Task: estimate the transition-state theory on r2SCAN+rVV10 result for the reaction Ru(EtCp)2 → C14H17Ru* + H* (by C-H scission; Ru(EtCp)2 = bis(ethylcyclopentadienyl)ruthenium) at a full inhibitor layer of diethyl sulfide (bound by Et2S → C2H5S* + C2H5*; 2.5 per nm²), less one molecule per cell, on bare Ru(0001) (1.57 nm² cell, gas at 10 Pa) (remark: not checked against measurements; an unconfirmed saddle; assumes that the H is carried off; the inhibitors move aside, over an unknown barrier; with estimated vibrations).
Answer: log10 of the site-normalized net reaction rate in s⁻¹ at 150 °C, with competing channels neglected 4.2, log10 of the site-normalized net reaction rate in s⁻¹ at 250 °C, with competing channels neglected 4.0 and log10 of the site-normalized net reaction rate in s⁻¹ at 350 °C, with competing channels neglected 3.6

Q: What does transition-state theory on r2SCAN+rVV10 give for the reaction Ru(tmm)(CO)3 → Ru(tmm)(CO)2* + CO (Ru(tmm)(CO)3 = tricarbonyl(trimethylenemethane)ruthenium) at a full inhibitor layer of acetic acid (bound by AcOH + OH* → C2H3O2* + H2O; 4.1 per nm²) on amorphous TiO$_{2}$ with 4.1 OH per 100 Å² of surface (supercell area 1.46 nm², p$_{gas}$ = 10 Pa) (remark: not checked against measurements; an unconfirmed saddle; one patch of a glass that a learned potential made; with estimated vibrations)?
A: The log10 of the site-normalized net reaction rate in s⁻¹ at 150 °C, with competing channels neglected is -15.1, the log10 of the site-normalized net reaction rate in s⁻¹ at 250 °C, with competing channels neglected is -12.4 and the log10 of the site-normalized net reaction rate in s⁻¹ at 350 °C, with competing channels neglected is -10.5.

Q: What does transition-state theory on optB88-vdW//r2SCAN+rVV10 give for the reaction [C2H3O2]* + Hf(NMe2)4 → NMe2* + [C2H3O2]Hf(NMe2)3 (Hf(NMe2)4 = tetrakis(dimethylamido)hafnium) at a full inhibitor layer of acetic acid (bound by AcOH + OH* → C2H3O2* + H2O; 3.4 per nm²), less one molecule per cell, on amorphous SiO$_{2}$ with 4.1 OH per 100 Å² of surface (supercell area 1.45 nm², p$_{gas}$ = 10 Pa) (remark: not checked against measurements; an unconfirmed saddle; one patch of a glass that a learned potential made; the slab has a lower form; with estimated vibrations)?
A: The log10 of the site-normalized net reaction rate in s⁻¹ at 150 °C, with competing channels neglected is 2.9, the log10 of the site-normalized net reaction rate in s⁻¹ at 250 °C, with competing channels neglected is 1.3 and the log10 of the site-normalized net reaction rate in s⁻¹ at 350 °C, with competing channels neglected is 0.3.

Task: estimate the transition-state theory on r2SCAN+rVV10 result for the reaction C5H13O2Si* → C3H7* + C2H6O2Si* at a full inhibitor layer of trimethoxy(propyl)silane (bound by Si(nPr)(OMe)3 → SiC5H13O2* + CH3O*; 1.3 per nm²) on clean TiSi$_{2}$(001) with the C54 structure (surface cell area 1.57 nm²) (remark: this method missed its lab check on layers' densities and losses; other bonds change too; the product can fall back, so it assumes a further step that takes 1 s; the products may lie far above their lowest places; the slab has a lower form).
Answer: log10 of the site-normalized net reaction rate in s⁻¹ at 150 °C, with competing channels neglected -11.1, log10 of the site-normalized net reaction rate in s⁻¹ at 250 °C, with competing channels neglected -9.0, log10 of the site-normalized net reaction rate in s⁻¹ at 350 °C, with competing channels neglected -7.5 and log10 of the site-normalized net reaction rate in s⁻¹ at 450 °C, with competing channels neglected -6.5

Q: What does transition-state theory on rev-vdW-DF2//r2SCAN+rVV10 give for the reaction [C2H5O]* + MoO2Cl2 → Cl* + [C2H5O]MoO2Cl at a full inhibitor layer of ethanol (bound by EtOH + OH* → C2H5O* + H2O; 3.4 per nm²), less one molecule per cell, on amorphous WO3 with 4.1 OH per nm² (a model of tungsten's native oxide) (1.46 nm² cell, gas at 10 Pa) (remark: not checked against measurements; from a constrained structure, not a true saddle; one patch of a glass that a learned potential made; the true top may be higher; with estimated vibrations)?
A: The log10 of the site-normalized net reaction rate in s⁻¹ at 250 °C, with competing channels neglected is -6.1, the log10 of the site-normalized net reaction rate in s⁻¹ at 400 °C, with competing channels neglected is -4.9 and the log10 of the site-normalized net reaction rate in s⁻¹ at 550 °C, with competing channels neglected is -4.1.

Task: estimate the transition-state theory on optB88-vdW//r2SCAN+rVV10 result for the reaction N-H* + Ru(C6H6)(chd) → N-Ru(C6H6)(chd·H)* (Ru(C6H6)(chd) = (benzene)(1,3-cyclohexadiene)ruthenium) at a full inhibitor layer of acetylacetone (enol) (bound by Hacac + NH2* → C5H7O2* + NH3; 3.4 per nm²), less one molecule per cell, on amorphous Si3N4 with 4.3 NH2 and 4.3 NH per nm² (1.16 nm² cell, gas at 10 Pa) (remark: not checked against measurements; a spectator ligand has slipped on or left its metal; an unconfirmed saddle; its edge-sharing tetrahedra may be unusually reactive; one patch of a glass that a learned potential made; the product can fall back, so it assumes a further step that takes 1 s; the slab has a lower form; with estimated vibrations).
Answer: log10 of the site-normalized net reaction rate in s⁻¹ at 150 °C, with competing channels neglected -26.9, log10 of the site-normalized net reaction rate in s⁻¹ at 250 °C, with competing channels neglected -24.7 and log10 of the site-normalized net reaction rate in s⁻¹ at 350 °C, with competing channels neglected -23.2

Task: estimate the transition-state theory on r2SCAN+rVV10 result for the reaction Ge-H* + Ge2H6 → Ge-GeH3* + GeH4 on H-terminated Ge(100)-(2×1), one H per surface dimer atom (supercell area 1.28 nm², p$_{gas}$ = 10 Pa) (remark: this method missed its lab check on sticking probabilities; a lower path may exist; with estimated vibrations).
Answer: log10 of the site-normalized net reaction rate in s⁻¹ at 150 °C, with competing channels neglected -21.2, log10 of the site-normalized net reaction rate in s⁻¹ at 250 °C, with competing channels neglected -17.0, log10 of the site-normalized net reaction rate in s⁻¹ at 350 °C, with competing channels neglected -14.2 and log10 of the site-normalized net reaction rate in s⁻¹ at 450 °C, with competing channels neglected -12.1

Task: estimate the transition-state theory on rev-vdW-DF2//r2SCAN+rVV10 result for the reaction MoCl5 → MoCl5* (between the inhibitors) at a full inhibitor layer of benzotriazole (bound by benzotriazole → C6H4N3* + ½ H2; 5.0 per nm²), less one molecule per cell, on clean TiN(100) (supercell area 1.78 nm², p$_{gas}$ = 10 Pa) (remark: not checked against measurements; from a constrained structure, not a true saddle; its electronic state is in doubt; the adsorbed precursor is ionized, so this holds only at about one per cell; the product can fall back, so it assumes a further step that takes 1 s; the top may be a constrained point on the way into the layer; with estimated vibrations).
Answer: log10 of the site-normalized net reaction rate in s⁻¹ at 250 °C, with competing channels neglected -9.7, log10 of the site-normalized net reaction rate in s⁻¹ at 400 °C, with competing channels neglected -9.8 and log10 of the site-normalized net reaction rate in s⁻¹ at 550 °C, with competing channels neglected -10.7

Task: estimate the transition-state theory on r2SCAN+rVV10 result for the reaction C2H5* → C2H4 + H* at a full inhibitor layer of iodoethane (bound by EtI → C2H5* + I*; 1.7 per nm²) on amorphous HfO$_{2}$ with 6.7 OH per 100 Å² of surface (surface cell area 1.19 nm²) (remark: this method missed its lab check on layers' densities and losses; one patch of a glass that a learned potential made).
Answer: log10 of the site-normalized net reaction rate in s⁻¹ at 150 °C, with competing channels neglected -10.1, log10 of the site-normalized net reaction rate in s⁻¹ at 250 °C, with competing channels neglected -5.7, log10 of the site-normalized net reaction rate in s⁻¹ at 350 °C, with competing channels neglected -2.7 and log10 of the site-normalized net reaction rate in s⁻¹ at 450 °C, with competing channels neglected -0.5

Task: estimate the transition-state theory on HSE06-D3(BJ)//r2SCAN+rVV10 result for the reaction O-[C3H9Si]* + MoOCl4 → O-MoOCl3* + [C3H9Si]Cl at a full inhibitor layer of (dimethylamino)trimethylsilane (bound by SiMe3(NMe2) + H* → SiC3H9* + C2H7N; 2.7 per nm²), less one molecule per cell, on amorphous Al$_{2}$O$_{3}$ with 7.2 OH per 100 Å² of surface (supercell area 1.11 nm², p$_{gas}$ = 10 Pa) (remark: not checked against measurements; one patch of a glass that a learned potential made; the slab has a lower form; with estimated vibrations).
Answer: log10 of the site-normalized net reaction rate in s⁻¹ at 250 °C, with competing channels neglected -1.9, log10 of the site-normalized net reaction rate in s⁻¹ at 400 °C, with competing channels neglected -1.6 and log10 of the site-normalized net reaction rate in s⁻¹ at 550 °C, with competing channels neglected -1.4

Task: estimate the transition-state theory on optB88-vdW//r2SCAN+rVV10 result for the reaction [C5H14NSi]* + AlEt3 → Et* + [C5H14NSi]AlEt2* (AlEt3 = triethylaluminium) at a full inhibitor layer of (dimethylamino)trimethylsilane (bound by SiMe3(NMe2) → SiC5H14N* + ½ H2; 2.0 per nm²) on bare tungsten(110) (supercell area 1.48 nm², p$_{gas}$ = 10 Pa) (remark: not checked against measurements; the product can fall back, so it assumes a further step that takes 1 s; with estimated vibrations).
Answer: log10 of the site-normalized net reaction rate in s⁻¹ at 150 °C, with competing channels neglected -17.3, log10 of the site-normalized net reaction rate in s⁻¹ at 250 °C, with competing channels neglected -16.8 and log10 of the site-normalized net reaction rate in s⁻¹ at 350 °C, with competing channels neglected -16.6

Task: estimate the transition-state theory on r2SCAN+rVV10 result for the reaction Ru(tmm)(CO)3 → Ru(tmm)(CO)2* + CO (Ru(tmm)(CO)3 = tricarbonyl(trimethylenemethane)ruthenium) at a full inhibitor layer of 3-hexyne (bound by hexyne + H* → C6H11*; 2.7 per nm²) on amorphous MoO$_{3}$ surface bearing 4.1 OH groups per square nanometer, a model of the native oxide on Mo metal (supercell area 1.46 nm², p$_{gas}$ = 10 Pa) (remark: not checked against measurements; an unconfirmed saddle; one patch of a glass that a learned potential made; with estimated vibrations).
Answer: log10 of the site-normalized net reaction rate in s⁻¹ at 150 °C, with competing channels neglected -17.4, log10 of the site-normalized net reaction rate in s⁻¹ at 250 °C, with competing channels neglected -14.2 and log10 of the site-normalized net reaction rate in s⁻¹ at 350 °C, with competing channels neglected -11.9

Q: What does transition-state theory on r2SCAN+rVV10 give for the reaction O-H* + Ru(EtCp)2 → O-Ru(EtCp)* + EtCpH (Ru(EtCp)2 = bis(ethylcyclopentadienyl)ruthenium) at a full inhibitor layer of (dimethylamino)trimethylsilane (bound by SiMe3(NMe2) + H* → SiC3H9* + C2H7N; 3.0 per nm²) on hydroxylated monoclinic ZrO$_{2}$($\bar{1}$11) with 4.5 bridging OH nm⁻² (supercell area 1.33 nm², p$_{gas}$ = 10 Pa) (remark: not checked against measurements; from a constrained structure, not a true saddle; the final products' energy is unknown; with estimated vibrations)?
A: The log10 of the site-normalized net reaction rate in s⁻¹ at 150 °C, with competing channels neglected is -67.1, the log10 of the site-normalized net reaction rate in s⁻¹ at 250 °C, with competing channels neglected is -54.6 and the log10 of the site-normalized net reaction rate in s⁻¹ at 350 °C, with competing channels neglected is -46.2.

Task: estimate the transition-state theory on rev-vdW-DF2//r2SCAN+rVV10 result for the reaction SiH3Cl → SiH3* + Cl* on Si$_{0.5}$Ge$_{0.5}$(100)-p(2×2) (bare surface, buckled dimers) (supercell area 1.22 nm², p$_{gas}$ = 10 Pa) (remark: this method missed its lab check on sticking probabilities; a by-product's leaving isn't counted; a lower path may exist; no saddle was found; one random arrangement of the alloy; the product can fall back, so it assumes a further step that takes 1 s).
Answer: log10 of the site-normalized net reaction rate in s⁻¹ at 150 °C, with competing channels neglected 4.4, log10 of the site-normalized net reaction rate in s⁻¹ at 250 °C, with competing channels neglected 1.9, log10 of the site-normalized net reaction rate in s⁻¹ at 350 °C, with competing channels neglected -0.1 and log10 of the site-normalized net reaction rate in s⁻¹ at 450 °C, with competing channels neglected -1.6

Q: What does transition-state theory on r2SCAN+rVV10 give for the reaction MoCl5 → MoCl4* + Cl* at a full inhibitor layer of acetone (bound by acetone → C3H5O* + ½ H2; 4.6 per nm²), less one molecule per cell, on bare Mo(110) (1.54 nm² cell, gas at 10 Pa) (remark: not checked against measurements; from a constrained structure, not a true saddle; other bonds change too; the inhibitors move aside, over an unknown barrier; the product can fall back, so it assumes a further step that takes 1 s; with estimated vibrations)?
A: The log10 of the site-normalized net reaction rate in s⁻¹ at 250 °C, with competing channels neglected is -5.0, the log10 of the site-normalized net reaction rate in s⁻¹ at 400 °C, with competing channels neglected is -3.9 and the log10 of the site-normalized net reaction rate in s⁻¹ at 550 °C, with competing channels neglected is -3.2.

Task: estimate the transition-state theory on rev-vdW-DF2//r2SCAN+rVV10 result for the reaction [C2H3O2]* + Hf(MeCp)2Me(OMe) → Me* + [C2H3O2]Hf(MeCp)2(OMe)* (Hf(MeCp)2Me(OMe) = methoxo(methyl)bis(methylcyclopentadienyl)hafnium) at a full inhibitor layer of acetic acid (bound by AcOH → C2H3O2* + ½ H2; 6.7 per nm²) on bare copper(111) (supercell area 1.48 nm², p$_{gas}$ = 10 Pa) (remark: not checked against measurements; a higher saddle may lie on the way; a product has no bond to the surface, and might desorb; an unconfirmed saddle; with estimated vibrations).
Answer: log10 of the site-normalized net reaction rate in s⁻¹ at 150 °C, with competing channels neglected -29.5, log10 of the site-normalized net reaction rate in s⁻¹ at 250 °C, with competing channels neglected -24.5 and log10 of the site-normalized net reaction rate in s⁻¹ at 350 °C, with competing channels neglected -21.1